Computed values

At the r²SCAN+D4 level, silver bismuth sulfide (AgBiS₂) (Fd3̄m, cubic) shows an electron band mass of 0.28 mₑ. At the r²SCAN, of the electrons alone, at long wavelengths level, LaIO₄ (Cc, monoclinic) shows a n of 2.119 and a linear birefringence of 0.079. At the r²SCAN level, TlNbSeBr₄ (C2, monoclinic) shows a magnetic moment per atom of 0.00 μ_B/atom. At the r²SCAN+rVV10 level, LiLaTe₂ (R3̄m, rhombohedral) shows an atomic volume of 31.4 Å^3/atom. According to r²SCAN, ScTi₃Fe₈Si₄ (Pm3̄m, cubic) has a spectral bandwidth of optical hyperbolicity of 0.00 eV, a C* of 2, a CIE 1976 lightness (L*) of 78, a redness (a*) of 2, a CIELAB b* of -1 and a smallest principal value of ħω_p of 1.98 eV. At the HSE06 level, K3OBr (Pm-3m) shows a calculated smallest direct gap of 2.16 eV. According to r²SCAN+rVV10, CaGa2I4 (Cmmm) has a calculated E_gap of 1.62 eV. According to r²SCAN, Li2CuSn (F-43m) has an electrical resistivity due to phonon scattering at 300 K in the direction of highest conductivity, calculated with r²SCAN of 7.37 uOhm cm, a resistivity anisotropy ρ_max/ρ_min (r2SCAN) of 1, a phonon contribution to the electrical resistivity at 77 K (Ziman formula) of 1.13 uOhm cm, a r2SCAN relative temperature coefficient of the electron-phonon resistivity, d(ln ρ)/dT, at 300 K of 0.376 % per K, an electron transport lifetime τ_tr at 300 K (Drude model, r2SCAN) of 14.2 fs and an unscreened plasma frequency ω_p from the r²SCAN functional of 6.83 eV.